{"compound": "OH-terminated amorphous HfO2 (6.7 OH nm⁻²)", "system": "O atom (in C4H10O3P; bonded to P; accepting 2 H bonds from O) of reacted BuPO3H2 (split into C4H10O3P (on Hf) and H (on O)), surface coverage 0.42 nm⁻²", "method": "r2SCAN ΔSCF on r2SCAN+rVV10 geometries", "remark": "not checked against measurements; one small patch, and a learned potential made the glass; other products may be lower", "core-level O 1s binding-energy shift (relative to O bonded to P in gaseous BuPO3H2) [eV]": -1.27, "initial-state part of the O 1s shift (relative to O bonded to P in gaseous BuPO3H2) [eV]": 0.12, "final-state (screening) part of the O 1s shift (relative to O bonded to P in gaseous BuPO3H2) [eV]": -1.39}
{"compound": "amorphous ternary oxide containing indium and zinc in a mole ratio of 1 to 2", "system": "O atom (of a hydroxyl; neighbours In at 2.15 Å (which has 6 O), In at 2.16 Å (5 O); H at 1.005 Å; 1.01 Å from the defect) at interstitial H (charge +1; as a hydroxyl; nearest metals Zn at 2.2 Å, In at 2.5 Å, In at 2.7 Å, Zn at 2.8 Å and Zn at 2.9 Å)", "method": "LAK ΔSCF on r2SCAN geometries", "remark": "a learned potential made the glass; without the cell's charged background, about 0.2 eV higher per unit of positive charge", "E_B(O 1s) − ⟨E_B(O 1s, defect-free film)⟩ [eV]": 0.91}
{"compound": "amorphous Hf0.5Zr0.5O2 on an amorphous SiO2 substrate", "system": "O atom (bonded to 3 Hf at 2.00 to 2.21 Å; 3.5 Å from the defect's centre; 4.4 Å into the amorphous Hf0.5Zr0.5O2 from the interface) at interstitial H (charge -1; 3.0 Å into the amorphous Hf0.5Zr0.5O2 from the interface) in a stack", "method": "PBEsol ΔSCF on HSE06 geometries", "remark": "atoms' shifts narrowly missed their lab check; one small model of the interface", "E_B − ⟨E_B⟩ for O 1s (average taken inside the amorphous Hf0.5Zr0.5O2 without the defect) [eV]": -0.45, "O 1s ΔBE (initial-state part, ref. mean BE inside a-Hf0.5Zr0.5O2 without the defect) [eV]": -0.56, "total minus initial-state O 1s BE shift, both measured from the mean line inside the amorphous Hf0.5Zr0.5O2 with the defect absent [eV]": 0.11}
{"compound": "non-crystalline In–Ga–Zn oxide with [In]:[Ga]:[Zn] = 1:3:6", "system": "O atom (neighbours Zn at 1.96 Å (which has 4 O), Zn at 2.00 Å (4 O), Zn at 2.05 Å (4 O), Zn at 2.19 Å (4 O), In at 2.60 Å (6 O)), pristine structure from quench run 5", "method": "LAK ΔSCF on r2SCAN geometries", "remark": "not checked against measurements; a learned potential made the glass", "E_B(O 1s) − ⟨E_B(O 1s, defect-free film)⟩ [eV]": 0.12}